C5Ti6 [C2/m]
functional: MACE-MPA-0 (machine-learned potential)
shear modulus (Hill average): 160.6 GPa
Young's modulus (Hill average): 389.0 GPa
Poisson's ratio (Hill average): 0.211
longitudinal speed of sound in a polycrystal: 9.659 km/s
transverse speed of sound in a polycrystal: 5.847 km/s
elastic Debye temperature: 861.0 K

Cd2Hg2S5Zn [Imm2]
functional: DFT-PBEsol
bulk modulus: 64 GPa